Calculated properties

crystal; case; functional; remark; interface hydrogenation energy with respect to the stoichiometric interface and H₂ at 0 K, with no corrections applied [eV per H added]
a shorted capacitor of polar (Pca21) Hf0.5Zr0.5O2 (001) between RuAl(110) electrodes; 8 cation planes thick, ordered alloy, CsCl-type RuAl strained to fit the film, abrupt single-domain model, polarization counted from cubic fluorite, with 1/2 H added for each outermost cation at its top interface, polarized toward the top interface; r2SCAN+rVV10; "not checked against measurements; includes any change in the interface's reconstruction"; -0.59
shorted FeCAP made of (001)-oriented Pca21 ZrO₂ and W(110) electrodes; 8 cation planes thick, bcc W strained to fit the film, abrupt single-domain model, polarization counted from cubic fluorite, with 1/2 H added for each outermost cation at its top interface, polarized toward the top interface; PBEsol on r2SCAN+rVV10 geometries; "not checked against measurements; includes any change in the interface's reconstruction"; -0.70
capacitor at V = 0 (film: wurtzite Al₀.₆₇Sc₀.₃₃N (0001), both electrodes: TiN (111) with Ti termination); 8 cation planes thick, ordered alloy with zigzag chains of the rarer cation, rock-salt TiN strained to fit the film, abrupt single-domain model, with 1/3 H added for each outermost cation at its top interface, polarized away from the top interface; RPBE on r2SCAN+rVV10 geometries; "not checked against measurements; the electrode is strained by up to 5.6%; includes any change in the interface's reconstruction"; -0.06
shorted FeCAP made of (111)-oriented Pca21 HfO₂ and Ru(0001) electrodes; 6 cation planes thick, hcp Ru strained to fit the film, abrupt single-domain model, polarization counted from cubic fluorite, with 1/2 H added for each outermost cation at its top interface, polarized toward the top interface; PBEsol with a finer k-mesh on r2SCAN+rVV10 geometries; "not checked against measurements; includes any change in the interface's reconstruction"; -0.58